Crystal	Space group	Method	Rigidity modulus [GPa]	Elastic modulus (E) [GPa]	Poisson ratio (ν)	Mass density [g/cm³]	Bulk modulus [GPa]	Universal elastic anisotropy index
La4RhSe3	Cmmm	r²SCAN+rVV10	30.5	79.4	0.30	6.62	65.3	0.71